Calculated properties

Task: estimate the r²SCAN result for an O vacancy in amorphous In-Zn oxide (In:Zn = 5:1) (mean over sites) (remark: a learned potential made the glass; probably too shallow; leaves out levels buried in the valence band, so may be too shallow; some of its traps are shallow in r2SCAN, and may ionise in a larger cell).
Answer: filled Kohn-Sham defect level relative to the conduction band minimum, charge 0 -0.25 eV

Task: estimate the HSE result for oxygen vacancy (V_O) in amorphous indium gallium zinc oxide with In:Ga:Zn = 2:1:3 (mean over 4 sites with 2 In + 1 Zn around the O site) (remark: a learned potential made the glass; probably too shallow; leaves out levels buried in the valence band; some of its traps are shallow in r2SCAN, and may ionise in a larger cell).
Answer: filled Kohn-Sham defect level relative to the conduction band minimum, charge 0 -0.78 eV

Task: estimate the HSE result for an O vacancy holding one H in amorphous Ga-Zn oxide (Ga:Zn = 1:1) (mean over 4 sites with 2 Ga + 2 Zn around the site) (remark: a learned potential made the glass; not checked against measurements; leaves out levels buried in the valence band; some of its traps are shallow in r2SCAN, and may ionise in a larger cell).
Answer: filled Kohn-Sham defect level relative to the conduction band minimum, charge -1 -1.42 eV

Q: What does HSE06 (relaxed in HSE06) give for interstitial H in a-InGaZnO4 at a reduced density of 5.53 g/cm³ (mean over sites) (remark: a learned potential made the glass; not checked against measurements; leaves out levels buried in the valence band, so may be too shallow; some of its traps are shallow in r2SCAN, and may ionise in a larger cell)?
A: The filled Kohn-Sham defect level relative to the conduction band minimum (charge -1, as a hydroxyl beside two trapped electrons) is -1.12 eV.

Task: estimate the HSE06 (relaxed in HSE06) result for H_i in a-In-Ga-Zn-O (In:Ga:Zn = 2:1:1) (mean over sites) (remark: a learned potential made the glass; not checked against measurements; leaves out levels buried in the valence band, so may be too shallow; some of its traps are shallow in r2SCAN, and may ionise in a larger cell).
Answer: filled Kohn-Sham defect level relative to the conduction band minimum (charge -1, as a hydroxyl beside two trapped electrons) -0.92 eV

Task: estimate the HSE06 (relaxed in HSE06) result for oxygen vacancy (V_O) in amorphous indium gallium zinc oxide with In:Ga:Zn = 3:1:2 (mean over sites) (remark: a learned potential made the glass; probably too shallow; leaves out levels buried in the valence band, so may be too shallow; some of its traps are shallow in r2SCAN, and may ionise in a larger cell).
Answer: filled Kohn-Sham defect level relative to the conduction band minimum, charge 0 -1.11 eV

Q: What does HSE06 (relaxed in HSE06) give for an O vacancy occupied by a single H atom in amorphous In-Ga-Zn-O (In:Ga:Zn = 4:2:3) (mean over sites) (remark: a learned potential made the glass; not checked against measurements; leaves out levels buried in the valence band, so may be too shallow; some of its traps are shallow in r2SCAN, and may ionise in a larger cell)?
A: The filled Kohn-Sham defect level relative to the conduction band minimum, charge -1 is -0.86 eV.

Q: What does HSE give for an O vacancy capturing one H in amorphous Ga-Zn-O (Ga:Zn = 1:5) (mean over sites) (remark: a learned potential made the glass; not checked against measurements; leaves out levels buried in the valence band, so may be too shallow; some of its traps are shallow in r2SCAN, and may ionise in a larger cell)?
A: The filled Kohn-Sham defect level relative to the conduction band minimum, charge -1 is -0.98 eV.

Q: What does HSE give for O vacancy in amorphous In–Zn–O with a cation ratio In:Zn of 1:3 (mean over 3 sites with 2 In + 1 Zn around the O site) (remark: a learned potential made the glass; probably too shallow; leaves out levels buried in the valence band; some of its traps are shallow in r2SCAN, and may ionise in a larger cell)?
A: The filled Kohn-Sham defect level relative to the conduction band minimum, charge 0 is -0.69 eV.

Task: estimate the DD-PBE0 result for an O vacancy holding one H in amorphous Ga-Zn oxide (Ga:Zn = 1:2) (mean over sites) (remark: a learned potential made the glass; not checked against measurements; leaves out levels buried in the valence band, so may be too shallow; some of its traps are shallow in r2SCAN, and may ionise in a larger cell).
Answer: filled Kohn-Sham defect level relative to the conduction band minimum, charge -1 -2.29 eV

Q: What does HSE give for one H trapped in an O vacancy in amorphous In2O3 (mean over sites) (remark: a learned potential made the glass; not checked against measurements; only 7 of 21 sites gave a value; leaves out levels buried in the valence band, so may be too shallow; some of its traps are shallow in r2SCAN, and may ionise in a larger cell)?
A: The filled Kohn-Sham defect level relative to the conduction band minimum, charge -1 is -0.35 eV.

Task: estimate the HISS result for oxygen vacancy (V_O) in amorphous indium gallium zinc oxide with In:Ga:Zn = 3:1:1 (mean over sites) (remark: a learned potential made the glass; leaves out levels buried in the valence band, so may be too shallow; some of its traps are shallow in r2SCAN, and may ionise in a larger cell).
Answer: filled Kohn-Sham defect level relative to the conduction band minimum, charge 0 -1.45 eV

Task: estimate the DD-PBE0 result for oxygen vacancy (V_O) in amorphous indium gallium zinc oxide with In:Ga:Zn = 10:1:1 (mean over sites) (remark: a learned potential made the glass; may be too deep; leaves out levels buried in the valence band, so may be too shallow; some of its traps are shallow in r2SCAN, and may ionise in a larger cell).
Answer: filled Kohn-Sham defect level relative to the conduction band minimum, charge 0 -1.50 eV

Q: What does DD-PBE0 give for interstitial H in amorphous In-Zn oxide (In:Zn = 2:1) (mean over sites) (remark: a learned potential made the glass; not checked against measurements; leaves out levels buried in the valence band, so may be too shallow; some of its traps are shallow in r2SCAN, and may ionise in a larger cell)?
A: The filled Kohn-Sham defect level relative to the conduction band minimum (charge -1, as a hydroxyl beside two trapped electrons) is -1.08 eV.

Task: estimate the HSE06 (relaxed in HSE06) result for interstitial H in amorphous In-Ga-O with an In/Ga atomic ratio of 1/5 (mean over sites) (remark: a learned potential made the glass; not checked against measurements; leaves out levels buried in the valence band, so may be too shallow; some of its traps are shallow in r2SCAN, and may ionise in a larger cell).
Answer: filled Kohn-Sham defect level relative to the conduction band minimum (charge -1, as a hydroxyl beside two trapped electrons) -1.68 eV

Q: What does r²SCAN give for an O vacancy holding one H in amorphous In-Ga-Zn oxide (In:Ga:Zn = 1:1:2) (mean over sites) (remark: a learned potential made the glass; not checked against measurements; leaves out levels buried in the valence band, so may be too shallow; some of its traps are shallow in r2SCAN, and may ionise in a larger cell)?
A: The filled Kohn-Sham defect level relative to the conduction band minimum, charge -1 is -0.29 eV.